First-principles data

Task: estimate the r2SCAN+rVV10 result for a Pca2_1 ZrO$_2$(111) ferroelectric capacitor with Cu(111) electrodes under short-circuit boundary conditions (sharp-interface monodomain model, 6 cation planes, fcc Cu strained to the film's in-plane cell, cubic fluorite reference for P) (remark: the same calculation in HSE06 missed its lab check; the electrode is strained by up to 5.3%).
Answer: φ$_{Bn}$ at the interface where P points from the electrode into the film 1.49 eV, n-type SBH (polarization into the interface) 1.35 eV, p-type Schottky barrier with polarisation pointing away from the interface 2.91 eV and Schottky barrier for holes Φ$_{Bp}$ (P toward the contact) 3.05 eV

Task: estimate the r2SCAN+rVV10 result for one Pt adatom on freestanding perfect h-BN monolayer with the in-plane lattice expanded by 2% biaxially (remark: not checked against measurements).
Answer: ΔE‡ for passage through the sheet, relative to the landing site 5.66 eV

Task: estimate the rev-vdW-DF2 result for the Ir(CF$_3$C(O)CC(CF$_3$)O) surface species on the (211) facet of Ir (remark: this method missed its lab check).
Answer: formation energy w.r.t. Ir(s) + H$_2$O(g) + CH$_4$(g) + HF(g) + H$_2$(g) 8.76 eV

Task: estimate the r2SCAN+rVV10 result for cubic (zinc blende) GaN with 2.08% cation substitution by Be and 2.08% anion substitution by O (fully relaxed, single Ga$_{47}$BeN$_{47}$O SQS) (remark: not checked against measurements).
Answer: a-axis lattice parameter 4.480 Å

Task: estimate the r2SCAN+rVV10 result for Sb single atom + V_S(top) + V_S(bottom), nearest pair, in free-standing 1T-SnS$_2$ monolayer (remark: this method missed its lab check).
Answer: maximum binding energy over all sites, relative to the free atom (positive = bound) 2.21 eV, saddle-point energy for permeation relative to the free atom -0.10 eV, formation energy at the most stable site, referenced to bulk Sb 0.58 eV, transition-state energy for passing through the sheet, relative to bulk Sb 2.69 eV, energy at the global minimum site vs. adatom on the pristine sheet -1.50 eV and transition-state energy of through-layer migration, adatom on the pristine layer as reference 0.61 eV

Task: estimate the PBE0-D3(BJ) result for gaseous Fe(CO)4(N2).
Answer: shortest Fe-C distance, centre to ligand 1.770 Å, longest Fe–C distance from central atom to ligand 1.797 Å, d(Fe-N), centre to ligand 1.877 Å, IAO partial charge of the central Fe atom 0.53 e and atoms-in-molecules (AIM) charge of the central Fe atom 0.78 e

Q: What does r2SCAN+rVV10//rev-vdW-DF2 give for AlBr$_3$ [P2$_1$/c, No. 14] (remark: not checked against measurements)?
A: The formation free energy at 200 °C including harmonic vibrational contributions, with solid Al and Br$_2$ gas at 1 bar as reference states is -1.172 eV/atom, the formation free energy at 300 °C including harmonic vibrational contributions, with solid Al and Br$_2$ gas at 1 bar as reference states is -1.118 eV/atom and the formation free energy at 400 °C including harmonic vibrational contributions, with solid Al and Br$_2$ gas at 1 bar as reference states is -1.065 eV/atom.

Task: estimate the ωB97M-V//ωB97X-D3(BJ) result for gaseous Ru(acac) (name: (acetylacetonato)ruthenium) (remark: a ground state's spin is unsure).
Answer: spin multiplicity of the lowest electronic state 2

Task: estimate the r2SCAN-D4//ωB97X-D3(BJ) result for the dissociative attachment process e + NbO(NH$_2$) → O + Nb(NH$_2$)⁻ in the gas phase (remark: not checked against measurements).
Answer: thermodynamic energy threshold E$_{thr}$ at 0 K 6.96 eV

Q: What does r2SCAN give for a Zn atom (bonded to 4 O; to 5 O without the defect; 2.50 Å from the defect) at an O vacancy (charge +2; the missing O was bonded to 2 In and 2 Zn; nearest metals In at 2.4 Å, Zn at 2.5 Å, Zn at 2.5 Å, In at 2.7 Å and Zn at 3.0 Å) in amorphous In-Ga-Zn oxide (In:Ga:Zn = 5:1:3) (remark: not checked against measurements; a learned potential made the glass; without the cell's charged background, about 0.2 eV higher per unit of positive charge; with the core hole its sign may differ)?
A: The ΔE$_B$(Zn 1s, initial state) with respect to the pristine-film Zn average is 0.39 eV and the defect-induced initial-state shift in the Zn 1s binding energy of the same atom is 0.69 eV.

Task: estimate the BEEF-vdW on rescaled rev-vdW-DF2 geometries result for subsurface interstitial S under the Ru(0001) surface (1.7 S atoms/nm², most stable site 2.15 to 4.3 Å deep) (remark: the same calculation in rev-vdW-DF2 missed its lab check on pure metals; metastable, as a structure with a displaced host atom lies lower).
Answer: absorption energy (μ_S = E(H$_2$S) − E(H$_2$), gas-phase references, exothermic negative) 3.93 eV and energy difference ΔE with respect to S at the surface adsorption site 6.35 eV

Task: estimate the CCSD(T)//ωB97X-D3(BJ) result for the gas-phase ion-pair formation e⁻ + ZnH(NEtMe) → ZnH⁻ + NEtMe⁺ (rearranged) + e⁻ (remark: not checked against measurements).
Answer: thermodynamic energy threshold E$_{thr}$ at 0 K 7.63 eV